First-principles data

## amorphous InGaZnO4 (cooled at 270 K/ps), O atom (bonded to 2 In and 1 Ga at 1.83 to 2.24 Å), defect-free, quenched sample 2
LAK on r2SCAN geometries results
remark: such values missed their lab check; a learned potential made the glass
NQCC C_Q for ¹⁷O: 4.54 MHz